Q: What does r2SCAN+rVV10//rev-vdW-DF2 give for the fragmentation of surface-bound Al(N(CH₃)₂)F into AlF and N(CH₃)₂ adsorbates on the aluminum-terminated (100) facet of NiAl (remark: this method puts whole depositions too far uphill)?
A: The surface reaction energy ΔE, each adsorbate in its own cell is -0.11 eV.